Calculated properties

When NiPtMoTa (Pmmm) is calculated with HSE06, the calculated electronic band gap is 0.0 eV.

When PdPtNd<sub>2</sub>P<sub>2</sub> (P-6m2) (using the La<sub>2</sub>PtPdP<sub>2</sub> cell parameters) is calculated with r²SCAN, the calculated electronic band gap is 0.0 eV.

When chalcopyrite CuGaSe2 (I-42d) is calculated with LC-ωPBE+SOC, the calculated electronic band gap is 5.7 eV. In experiments on it, the band gap is 1.68 eV (chalcopyrite, 300 K).

We ran HSE06 on Mg<sub>4</sub>TeO<sub>7</sub> (R3) and found that its calculated electronic band gap is 3.6 eV.